Computed values

With r2SCAN+rVV10, we obtain for the reaction Ga* + F* + HI(g) → GaI* + HF(g) at the added Ga atom (originally bonded to 6 F) on (01-12) GaF3 with one additional GaF3 unit (2.01 nm² cell) (remark: not checked against measurements) a reaction energy of the ligand's uptake of -0.48 eV.
With HSE06-D3(BJ)//r2SCAN+rVV10, we obtain for the reaction Al* + THF(g) → Al(THF)* at a top Al atom (originally bonded to 3 F and 3 O) on F-terminated α-Al2O3(0001) (10.2 F/nm²) (in a rebuilt form of the surface, 1.37 nm² cell) (remark: not checked against measurements; the surface has many rebuilt forms, and lower ones may exist) a reaction energy of the ligand's uptake of -2.25 eV.
Calculations on the reaction Cu(CF3COO)* + Cl* + CF3COOH(g) → Cu(CF3COO)2* + HCl(g) at a top Cu atom (originally bonded to 4 Cl) on CuCl2(001) (1.67 nm² cell) with RPBE//r2SCAN+rVV10 (remark: not checked against measurements; a lower magnetic state may exist; its electronic state is in doubt) yield a reaction energy of the ligand's uptake of 1.07 eV.
With r2SCAN+rVV10, we obtain for the reaction Cu* + Cl* + iPrOH(g) → Cu(OiPr)* + HCl(g) at a top Cu atom (originally bonded to 3 Cl) on CuCl(110) (1.60 nm² cell) (remark: not checked against measurements; the whole slab distorted, so it may not be the real surface) a reaction energy of the ligand's uptake of 0.70 eV.
With HSE06-D3(BJ)//r2SCAN+rVV10, we obtain for the reaction Zr(NMe2)* + F* + HNMe2(g) → Zr(NMe2)2* + HF(g) at a top Zr atom (originally bonded to 6 F) on non-crystalline ZrF4 (1.39 nm² cell) (remark: not checked against measurements; a state may be metastable; one site of one small amorphous model) a reaction energy of the ligand's uptake of 1.05 eV.
Calculations on the reaction Si(hfac)3* + Hhfac(g) → Si(hfac)4* + H* (on O) at a top Si atom (originally bonded to 4 O) on amorphous SiO2 with 1.4 free OH per nm² (1.45 nm² cell) with ωB97M-V//r2SCAN+rVV10 (remark: not checked against measurements; a state is an ion pair, not a neutral adsorbed molecule; a state may be metastable; another Si also takes a fifth neighbour, which the equation doesn't show; crowded by its periodic images; one patch of a glass that a learned potential made; the site is in a strained three-membered ring; the surface is metastable, as it has a lower form) yield a reaction energy of the ligand's uptake of -0.04 eV.
With r2SCAN+rVV10, we obtain for the reaction Zr(SCH3)2* + F* + CH3SH(g) → Zr(SCH3)3* + HF(g) at a top Zr atom (originally bonded to 6 F; already out on the surface, 6.4 Å from its lattice site) on fluorinated (-111) surface of monoclinic ZrO2 with 18.0 F atoms per nm² (in a rebuilt form of the surface, 1.33 nm² cell) (remark: not checked against measurements; a state may be metastable; includes a rearrangement of the surface; the surface has many rebuilt forms, and lower ones may exist; the surface is metastable, as it has a lower form) a reaction energy of the ligand's uptake of 0.80 eV.
Calculations on the reaction Sn(OCH3)3* + F* + Si(CH3)3(OCH3)(g) → Sn(OCH3)4* + SiF(CH3)3(g) at a top Sn atom (originally bonded to 6 F) on (001) SnF4 (1.65 nm² cell) with RPBE//r2SCAN+rVV10 (remark: not checked against measurements; a state may be metastable) yield a reaction energy of the ligand's uptake of 0.28 eV.